Crystal & Space group & Case & Method & Remark & Specific surface energy [J m-2] & experimental value \\
\hline
PdPt3 (111) & Pm-3m, No. 221 & 6.9 Å thick layer & EAM (force field) & - & 2.02 & - \\
Pb4SnS2Se3 (11-20) & R-3m, No. 166 & 8.6 Å thick layer & GGA-PBEsol & doubtful: it includes the strain energy of another functional's geometry & 0.36 & - \\
NbGaC2 (11-20) & P-3m1, No. 164 & 7.0 Å thick layer & GGA-PBE & doubtful: it includes the strain energy of another functional's geometry & 1.75 & - \\
hcp Rh (0001) & P6_3/mmc, No. 194 & 4.4 Å thick layer & revPBE & - & 1.91 & - \\
face-centered cubic Pd (110) & - & 4.1 Å thick layer & DFT-LDA & doubtful: it includes the strain energy of another functional's geometry & 2.24 & Pd (fcc, Fm-3m): mean surface energy = 2.1 J/m² \\
K3P (0001) & P6_3/mmc, No. 194 & 5.1 Å thick layer & GGA-PBE & - & 0.21 & - \\
Ru2PSb (100) & Pmn2_1, No. 31 & 7.9 Å thick layer & r²SCAN & doubtful: it includes the strain energy of another functional's geometry & 1.26 & - \\
TaRu3 (111) & Pm-3m, No. 221 & 6.7 Å thick layer & GGA-PBEsol & - & 2.71 & - \\
W2Mo3 (100) & C2/m, No. 12 & 19.2 Å thick layer & GGA-PBE & doubtful: it includes the strain energy of another functional's geometry & 3.10 & - \\
TaWMo2 (110) & Fm-3m, No. 225 & 6.8 Å thick layer & PET-OMAD-S (machine-learned potential) & - & 3.18 & - \\
Hg2SSe (11-20) & P3m1, No. 156 & 8.5 Å thick layer & GGA-PBE & doubtful: it includes the strain energy of another functional's geometry & 0.16 & - \\
InGaAlAs3 (11-20) & P3m1, No. 156 & 6.2 Å thick layer & GGA-PBE & doubtful: it includes the strain energy of another functional's geometry & 0.56 & - \\